Calculated properties

According to TASK, interstitial H near the interface of Al2O3 on Al0.25Ga0.75N(0001) (5.0 Å into the Al0.25Ga0.75N from interface 2, the N face, (000-1), of Al0.25Ga0.75N against Al2O3, bonded to 1 N at charge +1, bonded to 2 Al + 1 Ga at charge -1) (remark: one site in one model; one charge is only metastable; the same calculation in HSE06 missed its lab check) has a (+1/0) charge transition level above the VBM of Al₀.₂₅Ga₀.₇₅N of 4.00 eV.
At the HSE06 level, a Si dangling bond with N_3 back-bonding and an added F, near the Si₃N₄/Al₀.₂₅Ga₀.₇₅N interface on the polar faces (1.0 Å into the amorphous Si3N4 from interface 2, the N face, (000-1), of Al0.25Ga0.75N against Si3N4) (remark: one site in one model; one charge is only metastable; the glass itself may hold the carrier; a lower structure may be missing; involves a charge at which the stack's own anions bond to each other; the carrier is trapped on other atoms nearby; this method missed its lab check) shows a (+2/+1) charge transition level above the VBM of Al₀.₂₅Ga₀.₇₅N of 0.31 eV.
At the HSE06 level, an N dangling bond (backed by three Ga) with added F near the interface of SiO2 on the polar faces of Al0.25Ga0.75N (1.1 Å into the Al0.25Ga0.75N from interface 2, the N face, (000-1), of Al0.25Ga0.75N against SiO2) (remark: one site in one model; a lower structure may be missing; the passivant doesn't stay bonded at the defect; the defect moves or rebonds away from this site; this method missed its lab check) shows a (-1/-2) charge transition level above the VBM of Al₀.₂₅Ga₀.₇₅N of 2.43 eV.